Relaxed structures from a DFT study of the aqueous cleavage of the Ge-O bond of Ge(OH)-OGeOH (a cluster model of GeO) by F⁻; 3 further explicit waters

They can include metastable forms and fragments. Learned potentials proposed many of the starting structures.

The reactants' complex (1 F, 2 Ge, 8 H and 6 O atoms, charge -1, singlet), relaxed in B3LYP-D4 in a continuum of water:
17
pbc="F F F"
O -1.491 1.74 1.012
Ge -2.13 0.591 2.258
O -1.058 -0.843 1.867
Ge -1.061 -2.626 2.287
O -0.432 -3.223 0.692
F 0.404 1.024 -0.675
O 1.635 0.101 1.492
O -0.224 -1.407 -1.374
O 1.33 2.685 -2.465
H -0.779 1.425 0.389
H -0.324 -2.53 -0.011
H 1.333 0.503 0.643
H 0.803 -0.298 1.813
H 0.029 -0.475 -1.124
H 0.442 -1.684 -2.021
H 0.956 2.057 -1.79
H 0.568 2.961 -2.994

The products' complex (1 F, 2 Ge, 8 H and 6 O atoms, charge -1, singlet), relaxed in B3LYP-D4 in a continuum of water:
17
pbc="F F F"
O 1.803 -0.099 0.714
Ge 2.123 1.604 0.151
O 0.521 2.124 -0.521
Ge -1.871 -1.131 -0.67
O -0.505 -1.469 0.596
F -0.636 -0.922 -2.137
O -1.757 0.704 -0.162
O 1.998 -1.543 -1.848
O -1.142 1.278 2.461
H 0.895 -0.513 0.653
H -0.275 -2.41 0.619
H -0.273 1.535 -0.414
H -2.504 1.214 -0.513
H 2.167 -1.156 -0.969
H 1.048 -1.34 -1.995
H -0.198 1.066 2.503
H -1.394 1.059 1.531

An intermediate (1 F, 2 Ge, 8 H and 6 O atoms, charge -1, singlet), relaxed in B3LYP-D4 in a continuum of water:
17
pbc="F F F"
O 1.495 0.39 2.132
Ge -0.181 -0.377 2.228
O -1.075 0.682 1.063
Ge -0.791 2.236 0.016
O 0.029 1.221 -1.378
F 0.903 2.668 0.847
O -0.02 -2.626 -0.326
O 1.895 -0.591 -0.664
O -2.442 -1.131 -0.497
H 1.447 1.259 1.67
H 0.194 1.779 -2.155
H -0.87 -2.146 -0.433
H 0.67 -1.939 -0.469
H 2.039 -0.359 0.272
H 1.25 0.1 -0.975
H -2.032 -0.417 0.052
H -2.51 -0.749 -1.384

An intermediate (1 F, 2 Ge, 8 H and 6 O atoms, charge -1, singlet), relaxed in B3LYP-D4 in a continuum of water:
17
pbc="F F F"
O -0.523 2.049 -0.207
Ge -0.659 2.361 1.614
O -1.188 0.743 2.163
Ge -1.461 -1.026 1.565
O -1.192 -0.596 -0.375
F -2.856 -1.346 -1.899
O 2.104 1.571 -0.881
O 0.387 -1.491 1.793
O 1.584 -1.189 -0.638
H -0.823 1.123 -0.397
H -0.298 -0.881 -0.67
H 1.171 1.841 -0.692
H 2.262 1.832 -1.801
H -2.109 -1.023 -1.222
H 0.452 -2.421 2.06
H 1.307 -1.303 0.305
H 1.84 -0.243 -0.719

An intermediate (1 F, 2 Ge, 8 H and 6 O atoms, charge -1, singlet), relaxed in B3LYP-D4 in a continuum of water:
17
pbc="F F F"
O 2.828 1.626 0.777
Ge 1.515 1.835 2.003
O 0.284 0.724 1.112
Ge -1.698 0.258 1.565
O -1.466 -1.545 1.07
F 1.634 0.021 -0.942
O 0.559 -2.421 -0.615
O -2.277 0.651 -0.185
O -0.557 0.652 -2.365
H 2.551 1.031 0.028
H -1.349 -2.088 1.866
H -0.182 -2.135 -0.031
H 0.682 0.355 0.259
H -2.676 1.535 -0.204
H 0.304 0.44 -1.936
H -1.192 0.639 -1.611
H 1.039 -1.579 -0.791

An intermediate (1 F, 2 Ge, 8 H and 6 O atoms, charge -1, singlet), relaxed in B3LYP-D4 in a continuum of water:
17
pbc="F F F"
O 1.752 -1.551 0.378
Ge 0.526 -1.483 1.759
O -1.001 -1.642 0.825
Ge -1.568 -1.599 -0.971
O 0.138 -1.968 -1.749
F -2.162 1.787 0.539
O -1.135 0.394 -1.175
O 0.145 2.262 1.597
O 1.424 1.135 -0.576
H 0.101 -2.786 -2.268
H 1.287 -1.784 -0.469
H -1.62 0.987 -0.454
H -0.167 0.61 -1.063
H 0.232 1.717 2.393
H -0.78 2.085 1.253
H 1.752 0.267 -0.263
H 1.076 1.568 0.242

A reactant or product on its own (2 Ge, 2 H and 3 O atoms, singlet), relaxed in B3LYP-D4 in a continuum of water:
7
pbc="F F F"
O 0.044 0.906 1.57
Ge 0.673 2.074 0.315
O 0.561 1.022 -1.182
Ge 0.063 -0.626 -1.744
O -0.409 -1.25 -0.065
H -0.742 -2.163 -0.067
H -0.19 0.036 1.172

A reactant or product on its own (1 F, 1 Ge, 1 H and 1 O atoms, singlet), relaxed in B3LYP-D4 in a continuum of water:
4
pbc="F F F"
O 0.272 1.04 -0.135
Ge 0.688 -0.62 -0.722
F -0.527 -1.512 0.321
H -0.433 1.091 0.535
